[r2SCAN] Al5Ag6Ti (space group Cmmm, no. 65), +0.5% biaxial strain in the (001) plane: volume = 16.5 Å^3/atom